Computed values

[r²SCAN] MoV (space group Fd-3m): N(E) within ~0.2 eV of EF = 0.841 states/eV per atom, Fermi velocity averaged over the Fermi surface = 5.330 10⁵ m/s
[HSE06] AlCo3Zr2(10-10) slab (space group P63/mmc), 8.7 Å film: calculated Eg = 0.0 eV
[GGA-PBEsol] η-Ta2N3 (space group Pnma): cell volume per atom = 10 Å^3/atom
[EV93] MoTa2HfC4 (space group I-4m2), Sn(Ta) center (site 1 of 2), 25% Sn: N(E) within ~0.4 eV of EF = 0.317 states/eV per atom
[HSE06] Cd3Se2Te(010) slab (space group Fdd2), 6.6 Å film: calculated direct band gap = 2.319 eV
[SevenNet-l3i5 (machine-learned potential)] Mg2Pd2In3 (space group C2/m), (100) surface, 9.1 Å film: surface formation energy = 0.6 J m⁻²
[HSE06] ordered La2S0.5Se2.5(100) slab (space group Immm), 4.3 Å film (remark: doubtful: it includes the strain energy of another functional's geometry): surface formation energy = 0.6 J m⁻²
[GGA-PBEsol] Sr2SiO4(001) slab (space group Fddd), 16.1 Å film: VBM depth below vacuum = 5.8 eV
[PET-OMat-S (machine-learned potential)] ordered Cd0.5Zn0.5SiAs2 (space group I-4): E_form = -0.1 eV atom⁻¹
[HSE06] ordered Ga0.5Al0.5Sb (space group P-4m2), neutral V(Ga) center (site 2 of 2), 48-atom cell: calculated max. energy gap near EF = 0.906 eV, calculated energy separation between the highest filled and lowest empty states = 0.000 eV
[r²SCAN] MnCrV2(110) slab (space group Fm-3m), 6.1 Å film: work function Φ = 4.9 eV
[PBEsol+U] Zn3P2O8 (space group P-1): directionally averaged hole effective mass (harmonic mean) = 1.879 m_0